Relaxed structures from a DFT study of CCCC(C)O adsorbed on Al/Cu-terminated η2-CuAl(001) (axes b < c < a)

They can include metastable forms and reference structures, such as a clean host or a free molecule. Learned potentials proposed many of the starting structures, and made any amorphous part.

A slab (Al60C5Cu55O), relaxed in rev-vdW-DF2 with the first 80 atoms held:
121
Lattice="11.861 0 0 -5.7262 10.3872 0 0 0 27.5" pbc="T T F"
Al 3.222 1.439 6
Cu 5.719 1.651 6.026
Al -0.295 3.516 6
Cu 2.202 3.728 6.026
Al 8.048 5.594 6
Cu -1.315 5.806 6.026
Al 4.531 7.671 6
Cu 7.028 7.883 6.026
Al 1.013 9.749 6
Cu 3.511 9.961 6.026
Al 8.217 1.863 6.053
Al 4.699 3.94 6.053
Al 1.182 6.018 6.053
Al -2.335 8.095 6.053
Al 6.008 10.173 6.053
Cu 1.074 1.818 7.314
Cu 9.417 3.895 7.314
Cu 5.9 5.973 7.314
Cu 2.382 8.05 7.314
Cu -1.135 10.128 7.314
Cu 10.333 1.429 7.399
Cu 6.815 3.507 7.399
Cu 3.298 5.584 7.399
Cu -0.219 7.662 7.399
Cu -3.737 9.739 7.399
Al 5.745 1.694 8.638
Al 2.228 3.772 8.638
Al -1.29 5.849 8.638
Al 7.054 7.926 8.638
Al 3.536 10.004 8.638
Al 2.954 0.985 8.86
Al -0.563 3.063 8.86
Al 7.78 5.14 8.86
Al 4.263 7.217 8.86
Al 0.745 9.295 8.86
Al 0.163 0.276 9.083
Al 8.507 2.353 9.083
Al 4.989 4.431 9.083
Al 1.472 6.508 9.083
Al -2.046 8.586 9.083
Cu 7.436 0.541 10.321
Cu 3.919 2.618 10.321
Cu 0.401 4.696 10.321
Cu -3.116 6.773 10.321
Cu 5.227 8.851 10.321
Cu 4.834 0.152 10.406
Cu 1.317 2.229 10.406
Cu -2.201 4.307 10.406
Cu 6.143 6.384 10.406
Cu 2.625 8.462 10.406
Al 9.552 0.107 11.668
Cu 0.189 0.319 11.694
Al 2.686 0.531 11.72
Al 6.035 2.185 11.668
Cu 8.532 2.397 11.694
Al -0.832 2.608 11.72
Al 2.517 4.262 11.668
Cu 5.015 4.474 11.694
Al 7.512 4.686 11.72
Al -1 6.34 11.668
Cu 1.497 6.551 11.694
Al 3.995 6.763 11.72
Al -4.518 8.417 11.668
Cu -2.02 8.629 11.694
Al 0.477 8.841 11.72
Cu 7.404 0.486 12.982
Cu 3.886 2.564 12.982
Cu 0.369 4.641 12.982
Cu -3.148 6.718 12.982
Cu 5.195 8.796 12.982
Cu 4.802 0.097 13.067
Cu 1.284 2.175 13.067
Cu -2.233 4.252 13.067
Cu 6.111 6.33 13.067
Cu 2.593 8.407 13.067
Al 0.214 0.362 14.305
Al 8.557 2.44 14.305
Al 5.04 4.517 14.305
Al 1.523 6.595 14.305
Al -1.995 8.672 14.305
Al 2.271 3.862 14.499
Al -1.248 5.917 14.527
Al 7.09 7.999 14.529
Al 5.764 1.697 14.603
Al 3.538 10.046 14.612
Al 2.935 1.043 14.736
Al -0.532 3.105 14.742
Al 7.807 5.19 14.683
Al 4.307 7.231 14.741
Al 0.77 9.328 14.747
Cu 6.766 3.412 15.948
Cu 4.168 2.989 16.035
Cu 10.214 1.334 16.064
Cu 0.675 5.11 16.148
Cu 3.297 5.377 16.112
Cu -0.283 7.512 16.06
Cu -3.818 9.606 16.066
Cu 7.649 0.995 16.168
Cu -2.844 7.24 16.154
Cu 5.455 9.28 16.194
Al 0.565 0.976 17.126
Cu 7.88 5.306 17.118
Al 1.937 7.144 17.128
Al -1.576 9.348 17.148
Cu -0.459 3.212 17.241
Cu 3.072 1.13 17.26
Al 2.033 3.364 17.271
Al -1.532 5.44 17.268
Cu 4.38 7.305 17.26
Al 6.802 7.487 17.271
Cu 0.887 9.303 17.271
Al 5.365 4.933 17.534
Al 8.919 3.042 17.569
Al 3.385 9.607 17.584
Al 5.368 1.837 17.934
C 6.879 0.598 18.159
C 7.997 1.023 18.946
C 5.77 3.653 18.989
O 9.089 0.264 19.064
C 8.045 2.417 19.335
C 6.882 3.096 19.32

A slab (Al60C5Cu55O), relaxed in rev-vdW-DF2 with the first 80 atoms held:
121
Lattice="11.861 0 0 -5.7262 10.3872 0 0 0 27.5" pbc="T T F"
Al 3.222 1.439 6
Cu 5.719 1.651 6.026
Al -0.295 3.516 6
Cu 2.202 3.728 6.026
Al 8.048 5.594 6
Cu -1.315 5.806 6.026
Al 4.531 7.671 6
Cu 7.028 7.883 6.026
Al 1.013 9.749 6
Cu 3.511 9.961 6.026
Al 8.217 1.863 6.053
Al 4.699 3.94 6.053
Al 1.182 6.018 6.053
Al -2.335 8.095 6.053
Al 6.008 10.173 6.053
Cu 1.074 1.818 7.314
Cu 9.417 3.895 7.314
Cu 5.9 5.973 7.314
Cu 2.382 8.05 7.314
Cu -1.135 10.128 7.314
Cu 10.333 1.429 7.399
Cu 6.815 3.507 7.399
Cu 3.298 5.584 7.399
Cu -0.219 7.662 7.399
Cu -3.737 9.739 7.399
Al 5.745 1.694 8.638
Al 2.228 3.772 8.638
Al -1.29 5.849 8.638
Al 7.054 7.926 8.638
Al 3.536 10.004 8.638
Al 2.954 0.985 8.86
Al -0.563 3.063 8.86
Al 7.78 5.14 8.86
Al 4.263 7.217 8.86
Al 0.745 9.295 8.86
Al 0.163 0.276 9.083
Al 8.507 2.353 9.083
Al 4.989 4.431 9.083
Al 1.472 6.508 9.083
Al -2.046 8.586 9.083
Cu 7.436 0.541 10.321
Cu 3.919 2.618 10.321
Cu 0.401 4.696 10.321
Cu -3.116 6.773 10.321
Cu 5.227 8.851 10.321
Cu 4.834 0.152 10.406
Cu 1.317 2.229 10.406
Cu -2.201 4.307 10.406
Cu 6.143 6.384 10.406
Cu 2.625 8.462 10.406
Al 9.552 0.107 11.668
Cu 0.189 0.319 11.694
Al 2.686 0.531 11.72
Al 6.035 2.185 11.668
Cu 8.532 2.397 11.694
Al -0.832 2.608 11.72
Al 2.517 4.262 11.668
Cu 5.015 4.474 11.694
Al 7.512 4.686 11.72
Al -1 6.34 11.668
Cu 1.497 6.551 11.694
Al 3.995 6.763 11.72
Al -4.518 8.417 11.668
Cu -2.02 8.629 11.694
Al 0.477 8.841 11.72
Cu 7.404 0.486 12.982
Cu 3.886 2.564 12.982
Cu 0.369 4.641 12.982
Cu -3.148 6.718 12.982
Cu 5.195 8.796 12.982
Cu 4.802 0.097 13.067
Cu 1.284 2.175 13.067
Cu -2.233 4.252 13.067
Cu 6.111 6.33 13.067
Cu 2.593 8.407 13.067
Al 0.214 0.362 14.305
Al 8.557 2.44 14.305
Al 5.04 4.517 14.305
Al 1.523 6.595 14.305
Al -1.995 8.672 14.305
Al 2.278 3.838 14.497
Al -1.258 5.923 14.528
Al 7.097 7.982 14.496
Al 5.781 1.747 14.553
Al 3.563 10.037 14.564
Al 2.95 1.028 14.71
Al 7.806 5.172 14.737
Al 4.293 7.214 14.7
Al -0.534 3.115 14.78
Al 0.751 9.348 14.812
Cu 7.67 0.882 16.027
Cu 5.436 9.214 16.033
Cu -3.889 9.601 16.043
Cu 10.212 1.298 16.057
Cu 4.181 3.032 16.142
Cu 6.809 3.314 16.09
Cu 3.206 5.413 16.05
Cu -2.889 7.218 16.125
Cu -0.31 7.53 16.107
Cu 0.645 5.12 16.168
Al 5.424 5.065 17.121
Al 1.898 7.203 17.149
Al -1.683 9.31 17.081
Cu 2.98 1.126 17.204
Cu 7.868 5.309 17.23
Cu 4.378 7.276 17.178
Al 1.992 3.341 17.262
Al -1.546 5.534 17.308
Al 6.805 7.559 17.283
Al 0.573 0.814 17.42
Al 5.41 1.348 17.426
Cu -0.509 3.338 17.352
Cu 0.844 9.441 17.417
Al 3.392 9.495 17.519
Al 8.886 3.084 17.614
C 10.846 1.649 18.135
C 6.433 0.521 18.879
C 9.767 1.107 18.909
O 3.984 10.156 19.078
C 7.456 1.213 19.205
C 8.623 1.893 19.182

A slab (Al60C5Cu55O), relaxed in rev-vdW-DF2 with the first 80 atoms held:
121
Lattice="11.861 0 0 -5.7262 10.3872 0 0 0 27.5" pbc="T T F"
Al 3.222 1.439 6
Cu 5.719 1.651 6.026
Al -0.295 3.516 6
Cu 2.202 3.728 6.026
Al 8.048 5.594 6
Cu -1.315 5.806 6.026
Al 4.531 7.671 6
Cu 7.028 7.883 6.026
Al 1.013 9.749 6
Cu 3.511 9.961 6.026
Al 8.217 1.863 6.053
Al 4.699 3.94 6.053
Al 1.182 6.018 6.053
Al -2.335 8.095 6.053
Al 6.008 10.173 6.053
Cu 1.074 1.818 7.314
Cu 9.417 3.895 7.314
Cu 5.9 5.973 7.314
Cu 2.382 8.05 7.314
Cu -1.135 10.128 7.314
Cu 10.333 1.429 7.399
Cu 6.815 3.507 7.399
Cu 3.298 5.584 7.399
Cu -0.219 7.662 7.399
Cu -3.737 9.739 7.399
Al 5.745 1.694 8.638
Al 2.228 3.772 8.638
Al -1.29 5.849 8.638
Al 7.054 7.926 8.638
Al 3.536 10.004 8.638
Al 2.954 0.985 8.86
Al -0.563 3.063 8.86
Al 7.78 5.14 8.86
Al 4.263 7.217 8.86
Al 0.745 9.295 8.86
Al 0.163 0.276 9.083
Al 8.507 2.353 9.083
Al 4.989 4.431 9.083
Al 1.472 6.508 9.083
Al -2.046 8.586 9.083
Cu 7.436 0.541 10.321
Cu 3.919 2.618 10.321
Cu 0.401 4.696 10.321
Cu -3.116 6.773 10.321
Cu 5.227 8.851 10.321
Cu 4.834 0.152 10.406
Cu 1.317 2.229 10.406
Cu -2.201 4.307 10.406
Cu 6.143 6.384 10.406
Cu 2.625 8.462 10.406
Al 9.552 0.107 11.668
Cu 0.189 0.319 11.694
Al 2.686 0.531 11.72
Al 6.035 2.185 11.668
Cu 8.532 2.397 11.694
Al -0.832 2.608 11.72
Al 2.517 4.262 11.668
Cu 5.015 4.474 11.694
Al 7.512 4.686 11.72
Al -1 6.34 11.668
Cu 1.497 6.551 11.694
Al 3.995 6.763 11.72
Al -4.518 8.417 11.668
Cu -2.02 8.629 11.694
Al 0.477 8.841 11.72
Cu 7.404 0.486 12.982
Cu 3.886 2.564 12.982
Cu 0.369 4.641 12.982
Cu -3.148 6.718 12.982
Cu 5.195 8.796 12.982
Cu 4.802 0.097 13.067
Cu 1.284 2.175 13.067
Cu -2.233 4.252 13.067
Cu 6.111 6.33 13.067
Cu 2.593 8.407 13.067
Al 0.214 0.362 14.305
Al 8.557 2.44 14.305
Al 5.04 4.517 14.305
Al 1.523 6.595 14.305
Al -1.995 8.672 14.305
Al 2.29 3.833 14.507
Al -1.262 5.904 14.518
Al 7.1 8.014 14.514
Al 5.74 1.723 14.568
Al 3.577 10.029 14.596
Al 2.951 1.036 14.745
Al -0.537 3.104 14.739
Al 7.799 5.209 14.74
Al 4.314 7.229 14.731
Al 0.738 9.289 14.666
Cu 7.636 0.878 15.968
Cu 6.78 3.359 15.972
Cu -0.33 7.49 16.045
Cu 10.224 1.317 16.066
Cu 0.658 5.105 16.14
Cu 3.228 5.418 16.058
Cu 5.439 9.264 16.131
Cu -3.854 9.621 16.104
Cu 4.245 3.015 16.207
Cu -2.877 7.187 16.157
Al 5.43 5.085 17.122
Al 1.874 7.188 17.127
Al -1.623 9.305 17.128
Cu 0.81 9.401 17.106
Cu 4.356 7.325 17.225
Cu 3.075 1.128 17.258
Cu -0.338 3.219 17.259
Al 2.068 3.361 17.281
Cu 7.885 5.237 17.263
Al -1.555 5.372 17.29
Al 6.812 7.522 17.279
Al 0.563 0.863 17.505
Al 5.614 1.386 17.586
Al 3.277 9.527 17.625
Al 8.358 2.86 17.859
C 10.169 2.117 18.059
C 10.347 0.965 18.897
O 11.541 0.394 19.029
C 6.977 1.683 18.984
C 9.155 0.273 19.334
C 8.005 0.979 19.305

A slab (Al60C5Cu55O), relaxed in rev-vdW-DF2 with the first 80 atoms held:
121
Lattice="11.861 0 0 -5.7262 10.3872 0 0 0 27.5" pbc="T T F"
Al 3.222 1.439 6
Cu 5.719 1.651 6.026
Al -0.295 3.516 6
Cu 2.202 3.728 6.026
Al 8.048 5.594 6
Cu -1.315 5.806 6.026
Al 4.531 7.671 6
Cu 7.028 7.883 6.026
Al 1.013 9.749 6
Cu 3.511 9.961 6.026
Al 8.217 1.863 6.053
Al 4.699 3.94 6.053
Al 1.182 6.018 6.053
Al -2.335 8.095 6.053
Al 6.008 10.173 6.053
Cu 1.074 1.818 7.314
Cu 9.417 3.895 7.314
Cu 5.9 5.973 7.314
Cu 2.382 8.05 7.314
Cu -1.135 10.128 7.314
Cu 10.333 1.429 7.399
Cu 6.815 3.507 7.399
Cu 3.298 5.584 7.399
Cu -0.219 7.662 7.399
Cu -3.737 9.739 7.399
Al 5.745 1.694 8.638
Al 2.228 3.772 8.638
Al -1.29 5.849 8.638
Al 7.054 7.926 8.638
Al 3.536 10.004 8.638
Al 2.954 0.985 8.86
Al -0.563 3.063 8.86
Al 7.78 5.14 8.86
Al 4.263 7.217 8.86
Al 0.745 9.295 8.86
Al 0.163 0.276 9.083
Al 8.507 2.353 9.083
Al 4.989 4.431 9.083
Al 1.472 6.508 9.083
Al -2.046 8.586 9.083
Cu 7.436 0.541 10.321
Cu 3.919 2.618 10.321
Cu 0.401 4.696 10.321
Cu -3.116 6.773 10.321
Cu 5.227 8.851 10.321
Cu 4.834 0.152 10.406
Cu 1.317 2.229 10.406
Cu -2.201 4.307 10.406
Cu 6.143 6.384 10.406
Cu 2.625 8.462 10.406
Al 9.552 0.107 11.668
Cu 0.189 0.319 11.694
Al 2.686 0.531 11.72
Al 6.035 2.185 11.668
Cu 8.532 2.397 11.694
Al -0.832 2.608 11.72
Al 2.517 4.262 11.668
Cu 5.015 4.474 11.694
Al 7.512 4.686 11.72
Al -1 6.34 11.668
Cu 1.497 6.551 11.694
Al 3.995 6.763 11.72
Al -4.518 8.417 11.668
Cu -2.02 8.629 11.694
Al 0.477 8.841 11.72
Cu 7.404 0.486 12.982
Cu 3.886 2.564 12.982
Cu 0.369 4.641 12.982
Cu -3.148 6.718 12.982
Cu 5.195 8.796 12.982
Cu 4.802 0.097 13.067
Cu 1.284 2.175 13.067
Cu -2.233 4.252 13.067
Cu 6.111 6.33 13.067
Cu 2.593 8.407 13.067
Al 0.214 0.362 14.305
Al 8.557 2.44 14.305
Al 5.04 4.517 14.305
Al 1.523 6.595 14.305
Al -1.995 8.672 14.305
Al 5.821 1.77 14.512
Al -1.259 5.949 14.506
Al 2.243 3.802 14.596
Al 7.058 7.931 14.602
Al 3.538 10.028 14.592
Al 7.845 5.156 14.747
Al 0.731 9.349 14.729
Al 3.016 1.038 14.755
Al -0.546 3.126 14.763
Al 4.284 7.263 14.767
Cu 10.252 1.293 16.02
Cu -3.809 9.611 15.976
Cu 4.188 3.081 16.142
Cu 6.755 3.366 16.078
Cu 0.653 5.15 16.139
Cu 3.224 5.488 16.105
Cu -0.333 7.542 16.069
Cu 5.417 9.225 16.083
Cu 7.699 0.971 16.203
Cu -2.862 7.224 16.209
Al 5.464 5.19 17.11
Al 1.843 7.271 17.141
Al -1.698 9.348 17.146
Al 0.471 0.742 17.178
Al 8.976 3.034 17.165
Cu 0.751 9.48 17.233
Cu 2.957 1.231 17.261
Al 5.487 1.343 17.306
Cu -0.361 3.172 17.268
Cu 7.902 5.286 17.273
Al -1.489 5.447 17.312
Cu 4.276 7.384 17.346
Al 2.183 3.724 17.514
Al 6.983 7.583 17.591
Al 3.193 9.674 17.609
C 1.356 2.216 18.346
C 5.504 8.562 18.349
C 5.195 9.722 19.076
C 0.723 1.313 19.181
O 3.923 10.154 19.187
C 0.075 0.26 19.444
